Computed values

Task: estimate the ωB97M-V//PBE0-D3(BJ) result for the gas-phase reaction YCl3(SMe2) → YCl3 + Me2S (remark: not checked against measurements).
Answer: BDE at 298 K 120.7 kJ/mol, Gibbs free energy of reaction at 298 K and 1 bar 77 kJ/mol, Gibbs free energy of reaction at 500 K and 1 bar 44 kJ/mol and Gibbs free energy of reaction at 700 K and 1 bar 13 kJ/mol

Q: What does ωB97M-V//PBE0-D3(BJ) give for the gas-phase reaction SiF3(NSi2H6) → SiF3 + NSi2H6 (NSi2H6: disilylamido) (remark: not checked against measurements)?
A: The BDE at 298 K is 524.0 kJ/mol, the Gibbs free energy of reaction at 298 K and 1 bar is 466 kJ/mol, the Gibbs free energy of reaction at 500 K and 1 bar is 427 kJ/mol and the Gibbs free energy of reaction at 700 K and 1 bar is 389 kJ/mol.

Q: What does PBE0-D3(BJ) give for the gas-phase reaction GaH3(SMe2) → GaH3 + Me2S (remark: this method missed its lab check)?
A: The BDE at 298 K is 78.7 kJ/mol and the reaction entropy at 298 K and 1 bar is 132 J/(mol K).

Task: estimate the r2SCAN-D4//PBE0-D3(BJ) result for the gas-phase reaction TiCl3(dmp) → TiCl3 + dmp (dmp: 3-dimethylaminopropyl) (remark: not checked against measurements).
Answer: BDE at 298 K 270.2 kJ/mol

Task: estimate the ωB97M(2)//PBE0-D3(BJ) result for the gas-phase reaction PMe2(OH) → PMe2 + OH (remark: not checked against measurements).
Answer: BDE at 298 K 409.3 kJ/mol

Q: What does ωB97M(2)//PBE0-D3(BJ) give for the gas-phase reaction Ge(Me-amd)2 → Ge(Me-amd) + Me-amd (Me-amd: N,N'-dimethylacetamidinato) (remark: not checked against measurements)?
A: The BDE at 298 K is 305.8 kJ/mol.

Task: estimate the ωB97M(2)//PBE0-D3(BJ) result for the gas-phase reaction In(nacnac)3 → In(nacnac)2 + nacnac (nacnac: N,N'-dimethyl-2,4-pentanediiminato) (remark: not checked against measurements).
Answer: BDE at 298 K 358.3 kJ/mol

Task: estimate the ωB97M-V//PBE0-D3(BJ) result for the gas-phase reaction SiH3(SiCl3) → SiH3 + SiCl3.
Answer: BDE at 298 K 328.2 kJ/mol, Gibbs free energy of reaction at 298 K and 1 bar 279 kJ/mol, Gibbs free energy of reaction at 500 K and 1 bar 245 kJ/mol and Gibbs free energy of reaction at 700 K and 1 bar 212 kJ/mol

Task: estimate the ωB97M(2)//PBE0-D3(BJ) result for the gas-phase reaction AlCl(OiPr)2 → Al(OiPr)2 + Cl (remark: not checked against measurements).
Answer: BDE at 298 K 495.7 kJ/mol

Q: What does r2SCAN-D4//PBE0-D3(BJ) give for the gas-phase reaction ScCp2F → ScCp2 + F (remark: not checked against measurements)?
A: The BDE at 298 K is 625.8 kJ/mol.

Task: estimate the PBE0-D3(BJ) result for the gas-phase reaction LaCp2(NEtMe) → LaCp2 + NEtMe (remark: not checked against measurements).
Answer: BDE at 298 K 319.4 kJ/mol and reaction entropy at 298 K and 1 bar 175 J/(mol K)

Task: estimate the PBE0-D3(BJ) result for the gas-phase reaction Ge(NH2)(NMe2)3 → Ge(NMe2)3 + NH2 (remark: not checked against measurements).
Answer: BDE at 298 K 341.7 kJ/mol and reaction entropy at 298 K and 1 bar 168 J/(mol K)